Computed values

Formula	Space group	System	Method	Remark	Result
beta-gallium sesquioxide	-	(O_i + Zr_Ga) complex, charge 0, spin 1/2, on the Ga site with 6 O at a mean 2.00 Å, about C1 symmetry, nucleus: O with 3 Ga at 1.84 to 1.94 Å, 2.19 Å from the atom with the most spin	DD-PBE0 on HSE06 geometries	this charge is never the stable one	isotropic ¹⁷O hyperfine constant A_iso -45.9 MHz; ¹⁷O anisotropic hfi parameter (A∥ − a)/2 -22.4 MHz; ¹⁷O NQCC 4.66 MHz; Voronoi atomic spin population ρ 0.123 electrons
silicon(IV) oxide	P4_12_12, No. 92	α-cristobalite type, uniaxial-stress tension in the [110] direction, remaining stresses relaxed	r²SCAN	the structure may change to another form before the highest stress; past the first instability in r2SCAN	energy relative to the unstrained structure at 37.5% tensile strain 572.2 meV per atom; energy relative to the unstrained structure at 40% tensile strain 667.6 meV per atom; energy relative to the unstrained structure at 42.5% tensile strain 770.2 meV per atom; energy relative to the unstrained structure at 45% tensile strain 879.9 meV per atom; energy relative to the unstrained structure at 47.5% tensile strain 996.3 meV per atom; energy relative to the unstrained structure at 50% tensile strain 1118.7 meV per atom
diamond cubic Si	Fd-3m	B on Si's site next to interstitial Si, net spin 0 μB at charge +1 and 1 μB at charge 0	HISS	one charge is never the lowest (negative U); from an extrapolated curve; such values missed their lab check	energy released on relaxing charge state 0 from the equilibrium geometry of charge state +1 to its own 0.84 eV; Huang–Rhys factor in charge state 0, starting from the geometry of charge state +1 36
decomposition of Ni(CH2CHCH2)2* to Ni(CH2CHCH2)(CH2CCH2)* + H* over silicon-terminated NiSi2(111) with preadsorbed nickel (15.6 atoms/nm²)	-	periodic surface cell of 1.15 square nanometres	harmonic transition-state theory on RPBE//rev-vdW-DF2	may be too fast, as any rise to the separated fragments isn't counted	log₁₀ of the surface reaction probability per collision from the gas phase at 300 °C -6.8
porous carbon-doped oxide (SiCOH) with a methyl-to-silicon ratio of 2:3 (Si27C18O45H54 supercell)	-	reaction Si-CH3 + CH3OH → Si-OCH3 + CH4 of one molecule with one Si-CH3 bond, scission of a representative 1.84 Å bond, with 3 O and 1 C around the attacked silicon and 3 H and 1 Si around the leaving carbon, whose other bonds lie 111°, 111° and 111° from it	transition-state theory on r2SCAN+rVV10	not checked against measurements; the glass is a bond-switching model; no tunnelling or back reaction	log10(A/s⁻¹) at 900 °C (ZPE term included in A) 12.0
baddeleyite (zirconium(IV) oxide)	-	Ni_Zr center, N↑ − N↓ equivalent to 1 μB at q = -1 and 2 μB at q = -2	HSE	such values missed their lab check	energy released on relaxing charge state -1 from the equilibrium geometry of charge state -2 to its own 1.05 eV; Huang–Rhys factor in charge state -1, starting from the geometry of charge state -2 21; energy of the effective phonon mode at charge -1, 1D configuration coordinate for the -1/-2 transition 43 meV; energy released on relaxing charge state -2 from the equilibrium geometry of charge state -1 to its own 1.27 eV; Huang–Rhys factor in charge state -2, starting from the geometry of charge state -1 28; energy of the effective phonon mode at charge -2, 1D configuration coordinate for the -1/-2 transition 40 meV
NiAl	Pm-3m	kink in the step along [1-11] on the (110) surface, unreconstructed, from the vicinal (6 5 -2) surface with kinks 8.3 Å apart and terraces 7.7 Å wide, the sort of kink that has 0.5 fewer Al atoms than the crystal and its terraces would have, for the Ni atom with 7 neighbours within 2.98 Å	GGA-PBEsol	-	z − z_bulk (z along the outward normal of the vicinal surface) -0.27 angstrom; mean bond-length relaxation (d − d_bulk)/d_bulk -5.5 %; mean energy of the filled d states (EF set to zero) -1.58 eV
zinc-blende GaP	F-43m	interstitial H, net spin 1 μB at charge 0 and 0 μB at charge -1, in a metastable form at charge -1	DD-r2SCAN	one charge is never the lowest (negative U); such barriers missed their lab check, and real ones can be far lower	activation barrier for capture of an electron at charge 0, Marcus model 0.18 eV; hole capture barrier from Marcus theory (initial charge state -1) 1.94 eV
Al(CH3)2 adsorbed on Al-terminated RuAl(100) precovered with 1.9 chd per nm²	-	1.61 nm² cell, chd: 1,3-cyclohexadiene	RPBE//rev-vdW-DF2	the same calculation in rev-vdW-DF2 missed its lab check on clean surfaces; the program warned about an electronic state; the clean surface's cell may differ in width	adsorption energy difference from the bare surface (positive if weaker) 0.16 eV
gaseous Ni(dmap)	-	name: (1-dimethylamino-2-propoxo)nickel	binary-encounter-Bethe (BEB) theory on G0W0 levels//ωB97X-D3(BJ)	not checked against measurements	electron collisional ionisation rate coefficient in a Maxwellian plasma with kT_e = 2 eV 1.1e-15 m³/s; electron collisional ionisation rate coefficient in a Maxwellian plasma with kT_e = 3 eV 6.6e-15 m³/s; electron collisional ionisation rate coefficient in a Maxwellian plasma with kT_e = 5 eV 3.5e-14 m³/s; electron collisional ionisation rate coefficient in a Maxwellian plasma with kT_e = 10 eV 1.6e-13 m³/s
hexagonal ZnO (P63mc) with Mo substituting for 6.25% of the Zn atoms (2.6×10²¹ cm⁻³)	-	periodic array of neutral dopants, at the undoped r2SCAN lattice, a competing form, site symmetry 3m	r²SCAN	not checked against measurements	energy relative to the preferred form with site symmetry m 0.20 eV; avg. NN bond length at the Mo atom 2.039 angstrom; smallest first-neighbour distance around molybdenum 2.035 angstrom; max. Mo NN distance 2.050 angstrom; off-centre displacement of molybdenum 0.24 angstrom; total magnetic moment per dopant 3.06 μB
one CO molecule on free-standing monolayer h-BN with a triangular 16-atom hole (ten B and six N) whose 12 rim atoms are replaced by O	-	side-asymmetric relaxed defect, upper side defined by convention	HSE06-D3(BJ) on r2SCAN+rVV10 geometries	r2SCAN+rVV10 missed its lab check on the few such cases measured	physisorption energy on the upper side, negative if bound -0.110 eV
migration of Ag atoms through the bulk rhodium lattice	-	-	GGA-PBEsol	the same calculation in r2SCAN missed its lab check	ΔE_sub of Ag relative to the most stable Ag state there 0.00 eV; relative stability of the Ag_Rh–V_Rh pair (energy above the most stable Ag state there) 1.85 eV
hydroxyl-terminated α-Al2O3(0001) at a bridging OH coverage of 15.3 nm⁻²	-	surface O atom (bonded to H and 2 Al, and to Mg of the adsorbate; 0.1 Å above the adsorbate-free surface's top heavy atom) beside the adsorbed product of the step O-H* + O-Mg(C5H5)* → (O)2Mg* + CpH (earlier: MgCp2 binds at O-H and loses Cp as CpH), coverage 0.73 × 10¹⁴ cm⁻²	r2SCAN ΔSCF on r2SCAN+rVV10 geometries	its lab check passed, but had no case like this; the product may have lower forms	BE(O 1s) relative to E_vac of the surface prior to adsorption (single-line experimental calibration) 536.69 eV; O 1s BE shift from the substrate signal 2.45 eV; O 1s core-level shift excluding final-state screening, relative to the same line of the substrate 1.52 eV; final-state (screening) contribution to the O 1s binding energy shift from the substrate line 0.93 eV
unfunctionalized AlN(10-10)	-	ordered monolayer of the phosphonic acid C2H7O3P (R-PO(OH)2 → RPO3H* + H*, R = ethyl, H* on a surface anion), coverage 4.32 molecules nm⁻², 2 per surface cell	BEEF-vdW on rev-vdW-DF2 geometries	not checked against measurements; protons moved, so the layer isn't quite the equation's product; the molecules pull a cation off the surface, and may etch it	monolayer formation energy per molecule from the uncoated substrate and the vapor (negative values favorable) -5.40 eV
gas-phase dissociative ionization e⁻ + SnCl3(NHMe) → SnCl2(NHMe)⁺ + Cl + 2 e⁻	-	-	CCSD(T)//ωB97X-D3(BJ)	not checked against measurements	thermodynamic energy threshold E_thr at 0 K 11.40 eV